Simulation summary

CuRhB (space group Fdd2) by r2SCAN -> reflectivity for light of wavelength 450 nm 48 %, reflectivity for light of wavelength 550 nm 50 %, reflectivity for light of wavelength 633 nm 50 %, reflectivity for light of wavelength 650 nm 50 %
HoPdSn (space group P-62m) by r2SCAN -> 400–700 nm absorption cross section per volume of a sphere in water in the small-particle limit 14 μm²/μm³, 700–1350 nm absorption cross section per volume of a sphere in water in the small-particle limit 3.1 μm²/μm³
Li3PbF7 (space group Cm) by r2SCAN -> Li–F nearest-neighbor distance 1.88 angstrom, Pb–F nearest-neighbor distance 2.07 angstrom
SrTa2O6 (space group C2/m) by HSE06 -> calculated smallest valence-to-conduction band separation at the same k-point 5.80 eV, calculated band gap including spin-orbit coupling 5.80 eV, calculated direct gap Eg,dir with spin-orbit coupling included 5.80 eV [expt.: SrTa2O6 (orthorhombic, Pnma): band gap 4.4 eV; SrTa2O6 (phase not stated): band gap 4.4 eV (powder)]
NpPb2NaO6 (space group P2_1/c) by r2SCAN -> energy separation ΔE to the next valence band 0.00 eV
Rb2CsGeF7 (space group P4/mbm) by r2SCAN -> electron effective mass m* 0.61 m_e
AlCoGe (space group P4/nmm) by r2SCAN -> enthalpy of formation -0.3 eV atom⁻¹
Pd8CuSi2 (space group C2/m) by r2SCAN -> L* 80, CIELAB a* 1, b* value 4, C* (CIELAB color) 4
Ni6AsTe2 (space group I4mm) by r2SCAN -> Fermi-level density of states 0.60 per eV per atom
CoSr2O4 (space group Cmce) by r2SCAN+U -> site-averaged Co spin moment (incl. induced contributions) 3 Bohr magnetons
AuRuNb6 (space group Pm-3) by r2SCAN -> unscreened Drude plasma energy 3.12 eV, −ε′/ε″ (633 nm) 0.29, solar-weighted absorptance of an optically thick sample 32 %, visible transmittance T_vis at a film thickness of 10 nm 12 %, ⟨ε2^inter⟩ (800–2500 nm) 71
Bi2SmO4Br (space group P4/mmm) by r2SCAN -> Pugh's ratio B/G 1.84, vl 3.88 km s⁻¹, vt 2.18 km s⁻¹, average sound velocity 2.42 km s⁻¹, ΘD 276 K, minimum phonon thermal conductivity 0.67 W/m-K
C6H6NO8PrS (space group P-1) by r2SCAN+rVV10 -> mean Bader effective charge QB of N -0.71 e, mean Bader effective charge QB of H 0.31 e, mean Bader effective charge QB of Pr 2.39 e, mean Bader effective charge QB of C 0.44 e, mean Bader effective charge QB of O -1.28 e, mean Bader effective charge QB of S 4.08 e
MoCoSr2O6 (space group P2_1/c) by r2SCAN+U -> ⟨V_Bader⟩(Sr) 15.7 Å3, ⟨V_Bader⟩(Co) 8.7 Å3, ⟨V_Bader⟩(Mo) 8.2 Å3, ⟨V_Bader⟩(O) 12.6 Å3
GaBa2GeAs (space group P2_1/m) by r2SCAN+rVV10 -> As 4p PDOS at EF (states/eV/As atom) 0.017
UAc2KO6 (space group Pnnm) by r2SCAN+U -> enthalpy of formation -3.4 eV atom⁻¹